First-principles data

intermetallic RhCo (space group P4/mmm, tetragonal), (101)-oriented surface, thickness t = 10.5 Å by LDA (remark: doubtful: it includes the strain energy of another functional's geometry) => specific surface energy 2.54 J/m2
tin ditelluride (SnTe2) (space group R-3m, rhombohedral), 2D form, 1L by r2SCAN+D3(BJ) (remark: doubtful: this method may have relaxed the cell to another structure than the given one) => electron work function 5.31 eV
intermetallic LaPdAl11 (space group C2/m, monoclinic), Cu at the Pd position, 1 out of 4 by HSE06 => DOS near EF (about ±0.4 eV) 0.378 states/eV per atom
Ge3Si11 (space group Cm, monoclinic) by SevenNet-l3i5 (machine-learned potential) => incompressibility 86 GPa
SnGeIn4Se8 (space group R3m, rhombohedral), neutral Se vacancy defect (next to 4 In), 28-atom supercell, referenced to the pure elements by PBEsol => formation energy 1.41 eV
Zr2NiP2 (zirconium nickel phosphide) (space group P63/mmc, hexagonal) by PBEsol => mean atomic volume 15.7 A^3/atom
Ga5Al2As2Sb5 (space group P1, triclinic) by r²SCAN => length of lattice vector a 4.260 Å, unit-cell edge length b 5.989 Å, unit-cell parameter c 15.37 Å
VSnSe4 (vanadium tin selenide) (space group C2/m, monoclinic) by r²SCAN => magnetic moment per atom 0.18 Bohr magnetons per atom
intermetallic CaZr4Zn5 (space group P4/mmm, tetragonal), (101)-oriented surface, thickness t = 9.9 Å by r2SCAN+rVV10 => specific surface energy 1.91 J/m2
Ga4Al4P7As (space group Cm, monoclinic), Si at the P position (site 6 of 7), 1 out of 21 by TM (remark: doubtful: it includes the strain energy of another functional's geometry) => substitution energy E_sub 2.44 eV
NaCaVO4 (sodium calcium vanadium oxide) (space group Cmcm, orthorhombic), Zr at the vanadium position, 1 out of 4 by DD-RSH-CAM => net μ_spin per cell 1 μB
Pt4SSe5Te2 (space group Pm, monoclinic) by rev-vdW-DF2 (remark: doubtful) => DOS near EF (about ±0.4 eV) 0.315 states/eV per atom
InGa6P2N2Sb3 (space group Cm, monoclinic) by PET-OMat-S (machine-learned potential) => mean atomic volume 21.6 A^3/atom
MgNi4As2 (magnesium nickel arsenide) (space group P42/mnm, tetragonal), (001)-oriented surface, thickness t = 7.3 Å by PBEsol => DOS near EF (about ±0.2 eV) 0.913 states/eV per atom
TiIrPt2 (space group P4/mmm), Ni substituting for Pt, 1 in 16 by PET-OMat-S (machine-learned potential) => substitution energy E_sub 0.47 eV
Ga2SeS (space group Pmn21, orthorhombic) by sX-LDA => computed energy band gap 1.80 eV
intermetallic Zn3Ga5 (space group R-3m, rhombohedral), Ag at the Zn position, 1 out of 12 by BEEF-vdW (remark: doubtful: it includes the strain energy of another functional's geometry) => substitution energy E_sub -0.09 eV
eta-TiNi3 (space group P63/mmc, hexagonal), (0001)-oriented surface, thickness t = 6.2 Å by r²SCAN => average distance from each atom to its closest neighbor 2.478 Å, slab thickness between the outermost nuclei 4.047 Å, shortest interatomic distance d_min 2.465 Å
Fe2CoGe (iron cobalt germanide) (space group F-43m, cubic), Mn at the Co position, 1 out of 8 by r²SCAN => DOS near EF (about ±0.4 eV) 0.612 states/eV per atom, spin polarization P close to the Fermi level -31.42 %, net μ_spin per cell 48.37 μB, largest atomic spin magnetic moment 3.003 μB
Ag4Al3 (space group R3) by r²SCAN => DOS near EF (about ±0.4 eV) 0.283 states/eV per atom
scandium(III) selenide (Sc2Se3) (space group P-3m1, trigonal) by LDA => computed energy band gap 1.21 eV; vs experiment: Sc2Se3 (Fddd): band gap 2.13 eV
intermetallic Mg4La5Ag (space group P4/mmm, tetragonal), neutral Ag self-interstitial, 40-atom supercell, referenced to the pure elements by PET-OMat-S (machine-learned potential) => formation energy 0.69 eV
intermetallic Ti2RuRh (space group Fm-3m, cubic), neutral interstitial H, 32 atoms per supercell by r2SCAN+rVV10 => DOS near EF (about ±0.4 eV) 0.810 states/eV per atom
sodium aurate (NaAuO2) (space group Cmcm, orthorhombic), neutral O self-interstitial, 48-atom supercell, referenced to the pure elements by MACE-MPA-0 (machine-learned potential) => formation energy 0.91 eV